DFT results

According to LDA+SOC, Ge4SSeTe2 [Pm] has a computed smallest direct gap of 0.356 eV.